DFT results

When SrSeO4 (I41/a) is calculated with r2SCAN+rVV10, the net magnetization is 0.00 μ_B/atom.
When Ba$_2$Ca(BO$_3$)$_2$ (R$\bar{3}$m) is calculated with DFT (r2SCAN), the net magnetization is 0.00 μ_B/atom.
We ran DFT (r2SCAN) on LaPd$_2$Si (Cmcm) and found that its net magnetization is 0.00 μ_B/atom.
We ran r2SCANh on Hg$_2$Nb$_2$O$_7$ (Fd$\bar{3}$m) and found that its net magnetization is 0.00 μ_B/atom.
When Zn$_2$SiTe$_4$ (I$\bar{4}$2m) is calculated with hybrid DFT (HSE06), the net magnetization is 0.00 μ_B/atom.
We ran DFT (r2SCAN) on Ca4HfZrO8 (Pbam) and found that its net magnetization is 0.00 μ_B/atom.
When Ti$_2$NbO$_6$ (P$\bar{3}$1m) is calculated with DFT (r2SCAN), the net magnetization is 0.11 μ_B/atom.
We ran hybrid DFT (HSE06) on Tl$_2$Ti$_2$O$_5$ (C2/m) and found that its net magnetization is 0.00 μ_B/atom.
We ran DFT (r2SCAN) on ScTi3N4 (I4/mmm) and found that its net magnetization is 0.00 μ_B/atom.
When Ag2Ta4O11 (R-3c) is calculated with r2SCANh, the net magnetization is 0.00 μ_B/atom.
When Na$_2$Pt$_4$Sb$_3$ (Cmce) is calculated with DFT (r2SCAN), the net magnetization is 0.00 μ_B/atom.
We ran DFT (r2SCAN) on BaTi$_2$O$_5$ (Pnma) and found that its net magnetization is 0.00 μ_B/atom.
We ran DFT (r2SCAN) on ScZrPt$_6$ (P4/mmm) and found that its net magnetization is 0.00 μ_B/atom.
We ran DFT (r2SCAN) on TbScAgGa$_3$ (P3m1) (remark: 4f moments left out) and found that its net magnetization is 0.00 μ_B/atom.
We ran HSE06+D3 on SiSe2 (P-3m1) and found that its net magnetization is 0.00 μ_B/atom.
We ran PBE0 on PbPdF$_4$ (I4/mcm) and found that its net magnetization is 0.00 μ_B/atom.
When Y$_2$ZrO$_5$ (C2/m) is calculated with DFT (r2SCAN), the net magnetization is 0.00 μ_B/atom.
When Hf$_5$Ge$_3$ (I4/mcm) is calculated with DFT (r2SCAN), the net magnetization is 0.00 μ_B/atom.
When Zn$_5$SeS$_4$ (I$\bar{4}$m2) is calculated with r2SCAN+rVV10, the net magnetization is 0.00 μ_B/atom.
We ran DFT (r2SCAN) on RhNbO$_4$ (C2/m) and found that its net magnetization is 0.00 μ_B/atom.
We ran DFT (r2SCAN) on Sc$_3$IrO (Cmcm) and found that its net magnetization is 0.00 μ_B/atom.
When Ga$_4$SnSb$_2$Te (I$\bar{4}$) is calculated with hybrid DFT (HSE06), the net magnetization is 0.00 μ_B/atom.
When Be$_2$Sn$_2$SbP$_3$ (C2) is calculated with r2SCAN+rVV10, the net magnetization is 0.00 μ_B/atom.
We ran r2SCAN+rVV10 on Pr2Zn3Ge6 (Cmcm) (remark: 4f moments left out) and found that its net magnetization is 0.00 μ_B/atom.